Computed values

Ag3TaSe4 (space group P-43m) | r²SCAN | formation energy: -0.49 eV per atom